| Crystal | Space group | Functional | Remark | Formation energy from the elements [eV/atom] |
|---|---|---|---|---|
| Si3Sn5 | P-43m, #215 | PW91 | doubtful: it includes the strain energy of another functional's geometry | 0.14 |
| InGa4As5 | I-4 | SCAN | doubtful: it includes the strain energy of another functional's geometry | -0.36 |
| Hg2SSe | P3m1, #156 | DFT (PBEsol) | - | -0.18 |
| GeSi3Ti4 | Pmmm, #47 | DFT (PBEsol) | - | -0.59 |